Simulation summary

amorphous Ga-Zn mixed oxide with a molar Ga-to-Zn ratio of 5:1, Ga atom (bonded to 4 O; 3.55 Å from the defect) at an O vacancy (charge +2; the missing O was bonded to 3 Ga; nearest metals Ga at 2.0 Å, Ga at 2.2 Å, Ga at 2.2 Å, Ga at 3.1 Å and Ga at 3.6 Å) | HSE06 on r2SCAN geometries (remark: such values missed their lab check; a learned potential made the glass) | C_Q(⁷¹Ga) 21.7 MHz
amorphous In-Ga-Zn oxide (In:Ga:Zn = 1:4:1), Ga atom (bonded to 4 O at 1.82 to 1.89 Å) (the lower in coupling of 2 such), defect-free, quenched sample 3 | HSE06 on r2SCAN geometries (remark: such values missed their lab check; a learned potential made the glass) | C_Q(⁷¹Ga) -18.3 MHz